Computed values

alpha-quartz SiO2, N_{i} center, spin state with total moment 1 μB for defect charge 0 and 0 μB for defect charge -1 by HSE06 (remark: such energies were too low in their lab check) => vertical emission energy for radiative electron capture at charge state 0 0.88 eV, vertical excitation energy from the defect level to the CBM, initial charge state -1 5.45 eV, vertical emission energy for radiative hole capture at charge state -1 2.37 eV, vertical photoionization energy for hole emission from charge state 0 6.94 eV
baddeleyite-type HfO2, nearest-neighbor V_{O}–Nb_{Hf} pair, O site with Hf coordination number 3 and average bond distance 2.08 Å, supercell moment 0 μB for charge +3, 1 μB for charge +2 by DD-r2SCAN (remark: the pair isn't bound at some charges; the host also self-traps holes; such values missed their lab check) => vertical emission energy for radiative hole capture at charge state +2 2.31 eV, vertical photoionization energy for hole emission from charge state +3 4.60 eV
monoclinic ZnGaInO4 in #10, nearest-neighbor V_{In}–Li_{Zn} pair, cation-ordered structure, In site coordinated by 6 O, average distance 2.19 Å, total magnetic moment 2 μB for q = 0 and 1 μB for q = -1 by HISS (remark: the same atoms are lower as another defect; such values missed their lab check) => vertical emission energy for radiative electron capture at charge state 0 1.05 eV, vertical excitation energy from the defect level to the CBM, initial charge state -1 3.69 eV, vertical emission energy for radiative hole capture at charge state -1 0.35 eV, vertical photoionization energy for hole emission from charge state 0 2.99 eV
beta-Si3N4, Ag_{Si} center, spin state with total moment 2 μB for defect charge -1 and 1 μB for defect charge -2 by DD-r2SCAN (remark: such values missed their lab check) => vertical emission energy for radiative electron capture at charge state -1 3.93 eV, vertical excitation energy from the defect level to the CBM, initial charge state -2 5.15 eV, vertical emission energy for radiative hole capture at charge state -2 1.80 eV, vertical photoionization energy for hole emission from charge state -1 3.03 eV
2H-AlN, Ni_{Al} center, spin state with total moment 3 μB for defect charge 0 and 2 μB for defect charge -1 by HISS (remark: such values missed their lab check) => vertical emission energy for radiative electron capture at charge state 0 3.52 eV, vertical excitation energy from the defect level to the CBM, initial charge state -1 5.01 eV, vertical emission energy for radiative hole capture at charge state -1 1.61 eV, vertical photoionization energy for hole emission from charge state 0 3.10 eV
wurtzite GaN in P63mc, Ge on N's site, net spin 3 μB at charge +2 and 2 μB at charge +1, in a metastable form at charge +1 by HISS (remark: such values missed their lab check) => vertical emission energy for radiative electron capture at charge state +2 2.26 eV, vertical excitation energy from the defect level to the CBM, initial charge state +1 3.49 eV, vertical emission energy for radiative hole capture at charge state +1 0.56 eV, vertical photoionization energy for hole emission from charge state +2 1.80 eV
α-Ge, nearest-neighbor V_{Ge}–Sb_{Ge} pair, spin state with total moment 1 μB for defect charge -2 and 0 μB for defect charge -3 by HSE06 (remark: less sure for a partly filled level; depends on the cell's size; such energies were too low in their lab check) => vertical emission energy for radiative electron capture at charge state -2 0.19 eV, vertical excitation energy from the defect level to the CBM, initial charge state -3 0.28 eV, vertical emission energy for radiative hole capture at charge state -3 0.51 eV, vertical photoionization energy for hole emission from charge state -2 0.60 eV
alpha-Al2O3 in #167, Co_{i} center, spin state with total moment 3 μB for defect charge +2 and 2 μB for defect charge +1 by r2SCAN (remark: such energies were too low in their lab check) => vertical emission energy for radiative electron capture at charge state +2 3.36 eV, vertical excitation energy from the defect level to the CBM, initial charge state +1 5.75 eV, vertical emission energy for radiative hole capture at charge state +1 1.40 eV, vertical photoionization energy for hole emission from charge state +2 3.79 eV
monoclinic Ga2O3, Cr_{Ga} center, Ga site with O coordination number 4 and average bond distance 1.84 Å, supercell moment 0 μB for charge +3, 1 μB for charge +2 by HSE06 (remark: such energies were too low in their lab check) => vertical emission energy for radiative electron capture at charge state +3 2.70 eV
4H-SiC in #186, Rh_{i} center, spin state with total moment 1 μB for defect charge +2 and 2 μB for defect charge +1 by HSE06 (remark: the spin is unsure; such energies were too low in their lab check) => vertical emission energy for radiative electron capture at charge state +2 1.60 eV, vertical excitation energy from the defect level to the CBM, initial charge state +1 2.47 eV, vertical emission energy for radiative hole capture at charge state +1 0.67 eV, vertical photoionization energy for hole emission from charge state +2 1.54 eV
diamond cubic Si in Fd-3m, Ag on Si's site next to interstitial H, net spin 2 μB at charge 0 and 1 μB at charge -1 by DD-r2SCAN (remark: the spin is unsure; such values missed their lab check) => vertical emission energy for radiative electron capture at charge state 0 0.27 eV, vertical excitation energy from the defect level to the CBM, initial charge state -1 0.54 eV, vertical emission energy for radiative hole capture at charge state -1 0.61 eV, vertical photoionization energy for hole emission from charge state 0 0.88 eV
monoclinic ZrO2 in #14, Ru_{Zr} center, spin state with total moment 2 μB for defect charge 0 and 1 μB for defect charge -1 by DD-r2SCAN (remark: the host also self-traps holes; such values missed their lab check) => vertical emission energy for radiative hole capture at charge state -1 2.28 eV, vertical photoionization energy for hole emission from charge state 0 4.03 eV
monoclinic ZrHfO4 in #7, Pt_{Hf} center, spin state with total moment 1 μB for defect charge -3 and 0 μB for defect charge -4 by r2SCAN (remark: it has rearranged away from the named sites; one charge is never the lowest (negative U); such energies were too low in their lab check) => vertical emission energy for radiative electron capture at charge state -3 0.16 eV, vertical excitation energy from the defect level to the CBM, initial charge state -4 2.93 eV
CuAu-I ordered InGaAs2 in P-4m2, Ir on Ga's site, net spin 1 μB at charge +1 and 2 μB at charge 0 by HSE06 (remark: the spin is unsure; such energies were too low in their lab check) => vertical emission energy for radiative electron capture at charge state +1 0.08 eV, vertical excitation energy from the defect level to the CBM, initial charge state 0 0.38 eV, vertical emission energy for radiative hole capture at charge state 0 0.25 eV, vertical photoionization energy for hole emission from charge state +1 0.55 eV
zinc-blende SiGe, S_{Si} center, ordered alloy, total magnetic moment 1 μB for q = +1 and 0 μB for q = 0 by r2SCAN (remark: such energies were too low in their lab check) => vertical emission energy for radiative electron capture at charge state +1 0.25 eV, vertical excitation energy from the defect level to the CBM, initial charge state 0 0.29 eV, vertical emission energy for radiative hole capture at charge state 0 0.48 eV, vertical photoionization energy for hole emission from charge state +1 0.53 eV